- Sc3Co (Immm): r²SCAN avg. Im ε_inter for λ from 800 to 2500 nm 21
- Al3Pt2Sc2Si (Cm): r²SCAN unscreened Drude plasma energy 3.51 eV, minimum unscreened ħω_p over polarizations 2.37 eV, ħω of the lowest plasmon 16.95 eV, solar absorptance of an opaque sample 46 %, visible transmittance T_vis at a film thickness of 10 nm 24 %, spectral extent of optical hyperbolicity 0.00 eV
- MoMnCo (Imma): r²SCAN average partial charge on molybdenum by Bader partitioning 0.40 e, average partial charge on manganese by Bader partitioning 0.15 e, average partial charge on cobalt by Bader partitioning -0.55 e
- Ir2RuMg8 (Immm): r²SCAN second-order elastic constant C44 45.8 GPa, second-order elastic constant C55 46.1 GPa, second-order elastic constant C66 47.6 GPa
- Al2Mn2YC (P4/mmm): r²SCAN ratio of absorption cross-section to particle volume for a small sphere suspended in water at wavelengths of 400 to 700 nm 16 μm²/μm³, ratio of absorption cross-section to particle volume for a small sphere suspended in water at wavelengths of 700 to 1350 nm 5.5 μm²/μm³
- Al8Rh2Fe (Immm): r²SCAN modulus of rigidity (G) 80.5 GPa, Young's modulus 202 GPa, Poisson's ratio 0.25, density 4.95 g cm⁻³, bulk modulus 134 GPa, universal anisotropy factor AU 0.43
- MoW2Te4Se2 (P3m1): HSE06 computed smallest direct band-gap energy Eg,dir 0.74 eV, computed fundamental gap including spin–orbit effects 0.41 eV, computed min. direct gap (incl. SOC) 0.41 eV
- Ba5GeBi2 (Pnma): r²SCAN+rVV10 shortest Ba–Ge distance 3.23 Å, shortest Ba–Bi distance 3.60 Å
- ZnAg2F8 (P2_1/c): r²SCAN computed smallest direct band-gap energy Eg,dir 1.41 eV
- PtNi7Fe4 (P-1): r²SCAN avg. Bader vol. (Fe) 10.6 Å³, avg. Bader vol. (Ni) 11.2 Å³, avg. Bader vol. (Pt) 16.8 Å³
- Mo2V (Cmcm): r²SCAN V 3d orbital occupancy per atom 3.8, mean energy of the filled vanadium 3d states measured from the Fermi level -1.68 eV, Mo 4d orbital occupancy per atom 5.3, mean energy of the filled molybdenum 4d states measured from the Fermi level -2.56 eV
- Ba5Bi3F (I4/mcm): r²SCAN+rVV10 shifted to the HSE06 gap n(E ⊥ c) at 589 nm 3.47, refractive index along the c axis at 589 nm 4.05
- CaMg2Ga6 (Immm): r²SCAN second-order elastic constant C11 91.1 GPa, second-order elastic constant C12 27.6 GPa, second-order elastic constant C13 31.5 GPa, second-order elastic constant C22 120 GPa, second-order elastic constant C23 23.8 GPa, second-order elastic constant C33 152 GPa
- Rb5KH6 (C2/m): r²SCAN+rVV10 hole eff. mass (b direction) 1.2 m_0, effective mass of holes in the plane normal to that direction 1.1 m_0
- Au5Pt5Ca2 (Pmmm): r²SCAN unscreened Drude plasma energy 4.36 eV, minimum unscreened ħω_p over polarizations 3.66 eV, quasi-static Q_LSPR (−ε1/ε2) at 633 nm 0.30, solar absorptance of an opaque sample 40 %, visible transmittance T_vis at a film thickness of 10 nm 25 %, spectral extent of optical hyperbolicity 0.00 eV
- CuCoZr6 (I4/mmm): r²SCAN shortest Zr–Co distance 2.81 Å, shortest Zr–Cu distance 2.81 Å, NN Zr–Zr separation 3.17 Å
- GdSI (Pmmn): r²SCAN+rVV10 shortest Gd–S distance 2.74 Å, shortest Gd–I distance 3.06 Å
- Y2CaTe3 (P-3m1): r²SCAN+rVV10 L* 47, a* value 18, b* value 4, chroma C* 19
- CdPd2(PO4)2 (Fddd): r²SCAN distance to the convex hull 0.0 meV/atom, cohesive energy per atom 4.68 eV/atom, density 5.47 g cm⁻³
- SnNi9V2 (P4/mmm): r²SCAN Sn 5p orbital occupancy per atom 3.1, mean energy of the filled tin 5p states measured from the Fermi level -4.80 eV
- InAuPt (Pmc2_1): r²SCAN shortest Pt–In distance 2.73 Å, shortest Pt–Au distance 2.75 Å
- Y8SiSe3S4 (R-3m): r²SCAN modulus of rigidity (G) 51.7 GPa, Young's modulus 129 GPa, Poisson's ratio 0.25, density 5.05 g cm⁻³, bulk modulus 86.6 GPa, universal anisotropy factor AU 1.2
- Pt3Mn (I4/mmm): r²SCAN orbital-resolved DOS at EF for Mn 3d (eV⁻¹ per Mn atom) 0.35, orbital-resolved DOS at EF for Pt 5d (eV⁻¹ per Pt atom) 1.15
- InNiFe2N (P4/mmm): r²SCAN (remark: metallic, and in good metals electrons carry most of the heat) B/G 1.96, longitudinal speed of sound 5.76 km s⁻¹, transverse sound velocity 3.18 km s⁻¹, average acoustic velocity 3.54 km s⁻¹, Debye temperature θD 463 K, κ_min 1.3 W m-1 K-1